DFT results

According to LAK, Nb<sub>2</sub>Si<sub>3</sub>C<sub>5</sub> in R3m has a density of states within about 0.2 eV of the Fermi level of 0.342 states/eV per atom.